tetragonal potassium copper fluoride (K4CuF6) [I4/mmm, #139] by HSE06 -> maximum on-site magnetic moment 0.84 μ_B, magnetization 0.06 T
Cu3MnO4 [Pmma] by r²SCAN (remark: the magnetic order is undecided) -> maximum on-site magnetic moment 2.57 μ_B, magnetization 0.00 T, min(E_non-FM) − EFM -51 meV per magnetic atom
Sr2Fe2O5 [I4/mmm] by r²SCAN -> maximum on-site magnetic moment 3.43 μ_B, magnetization 0.00 T, min(E_non-FM) − EFM -302 meV per magnetic atom [measured: Sr2Fe2O5 (Pnma): ordered moment = 4.5 μB (for Fe, 77 K)]
rhombohedral cesium tungsten chloride (Cs3W2Cl9) [R3m, #160] by r²SCAN+U+rVV10 -> maximum on-site magnetic moment 1.78 μ_B, magnetization 0.00 T, min(E_non-FM) − EFM -104 meV per magnetic atom
Rb2KCuF6 [Fm-3m] by r²SCAN -> maximum on-site magnetic moment 1.22 μ_B, magnetization 0.00 T, min(E_non-FM) − EFM -2 meV per magnetic atom
rhombohedral cadmium chromium telluride (CdCr2Te4) [R-3m, #166] by r²SCAN+rVV10 (remark: the magnetic order is undecided) -> maximum on-site magnetic moment 3.32 μ_B, magnetization 0.00 T, unsigned degree of spin polarisation at EF 0.0 %, min(E_non-FM) − EFM -4 meV per magnetic atom
orthorhombic cesium yttrium manganese sulfide (CsYMnS3) [Cmcm, #63] by r²SCAN+rVV10 -> maximum on-site magnetic moment 4.00 μ_B, magnetization 0.00 T, min(E_non-FM) − EFM -84 meV per magnetic atom
cubic barium yttrium molybdenum oxide (Ba2YMoO6) [Fm-3m, #225] by r²SCAN -> maximum on-site magnetic moment 0.52 μ_B, magnetization 0.08 T, unsigned degree of spin polarisation at EF 100 %, min(E_non-FM) − EFM 24 meV per magnetic atom
monoclinic barium manganese ruthenium hydride (BaMnRuH6) [Cc, #9] by r²SCAN -> maximum on-site magnetic moment 3.71 μ_B, magnetization 0.00 T, min(E_non-FM) − EFM -32 meV per magnetic atom
kieserite-type FeSO4·H2O by r²SCAN -> maximum on-site magnetic moment 3.42 μ_B, magnetization 0.00 T, min(E_non-FM) − EFM -14 meV per magnetic atom
orthorhombic TiSCl [Pmmn, #59] by r²SCAN+rVV10 -> maximum on-site magnetic moment 0.52 μ_B, magnetization 0.00 T, unsigned degree of spin polarisation at EF 0.0 %, min(E_non-FM) − EFM -13 meV per magnetic atom
Zn2TcO4 [Imm2] by r²SCAN -> maximum on-site magnetic moment 1.30 μ_B, magnetization 0.00 T, min(E_non-FM) − EFM -195 meV per magnetic atom